r²SCAN gives trigonal Ni2BeSi2 [P-3m1] a nickel electric field gradient (Vzz) of 3.00 ×10²¹ V/m², a η of the EFG at Ni of 0.00, a magnitude of e²qQ/h at the Ni site of 11.8 MHz, a Ni NQR frequency ν_NQR (highest line) of 5.88 MHz, a beryllium electric field gradient (Vzz) of 0.55 ×10²¹ V/m² and a η of the EFG at Be of 0.00.
r²SCAN gives tetragonal La2Cu4Sn3Ge [P-4m2] a lanthanum electric field gradient (Vzz) of 3.45 ×10²¹ V/m², a η of the EFG at La of 0.30, a magnitude of e²qQ/h at the La site of 17.2 MHz, a La NQR frequency ν_NQR (highest line) of 3.65 MHz, a germanium electric field gradient (Vzz) of -11.7 ×10²¹ V/m² and a η of the EFG at Ge of 0.00.